Simulation summary

compound, symmetry, case, functional, remark, result
PbMgSeTe, #160, -, vdW-DF, -, V/N 30.2 Å³ per atom
CrFe₃O₆ (chromium iron oxide), #146, -, DFT (r2SCAN), -, magnetization M 0.80 Bohr magnetons per atom
HAsTe3, R-3, at 2 GPa, r²SCAN+D4, -, N(E) within ~0.2 eV of EF 0.424 states/eV per atom
rhombohedral Bi, R-3m, -, PBE+D3(BJ), doubtful, N(E) within ~0.4 eV of EF 0.193 states/eV per atom
Ta₅C₃Si₂, #12, P = 3 GPa, DFT (LDA), -, lattice parameter a 5.393 Å; lattice constant b 3.119 Å; unit-cell edge length c 15.08 Å; ρ_calc 13.15 g/cm³; nearest-neighbor distance averaged over all atoms 2.257 Å; mean distance between the Ta site and its first-shell neighbors 2.178 Å
BaSr2Sn3O9, P4/mmm, "+3% biaxial strain in the (001) plane, other dimensions held", DFT-PBE, doubtful: the gap is so narrow that the bands may be inverted, average electron effective mass 0.12 mₑ
In6P5As, C222, "-2.4% biaxial strain in the (001) plane, other dimensions held", GFN1-xTB (tight binding), -, strain energy 14.62 meV/atom; ⟨σ∥⟩ (tension positive) -3.839 GPa
InBPAs, Pmm2, -, SCAN, doubtful, N(E) within ~0.2 eV of EF 0.039 states/eV per atom